Simulation summary

With harmonic transition-state theory on rev-vdW-DF2, we obtain for the surface reaction BF₂_ads → BF_ads + F_ads on single-crystal Rh(100) (remark: this method missed its lab check on barriers) a log10(k_f/s⁻¹) at 200 °C of 4.5, a log10(k_f/s⁻¹) at 300 °C of 5.8, a log10(k_f/s⁻¹) at 400 °C of 6.8 and a base-10 logarithm of the per-site reverse rate constant in s⁻¹ at 300 °C and unit coverages of 7.2. With r2SCAN, we obtain for a Ga atom (neighbours O at 1.91, 1.96 and 1.96 Å; H at 1.67 Å; nearest metal Ga at 2.64 Å; 1.67 Å from the defect) at an O vacancy with one H 2.2 Å away (charge 0; as H on metal; the missing O was bonded to 3 Ga; the metals nearest to the vacant site are Ga at 1.6 Å, Ga at 1.7 Å, Ga at 2.4 Å, Ga at 3.7 Å and Ga at 3.7 Å) in amorphous InGaZnO_x (In/Ga/Zn molar ratio 1/4/1) (remark: not checked against measurements; a learned potential made the glass; this method's Ga and In couplings were 30 to 70% too small in two measured radicals; the isotropic part lacks core polarization; this form is never the stable one in HSE06) an isotropic hyperfine coupling a_iso of gallium-69 of -147 MHz, a smallest-magnitude principal value of the ⁶⁹Ga hyperfine tensor of -32.0 MHz, a ⁶⁹Ga hyperfine coupling A_yy (intermediate-magnitude principal value) of -205 MHz and a largest-magnitude principal value of the ⁶⁹Ga hyperfine tensor of -206 MHz.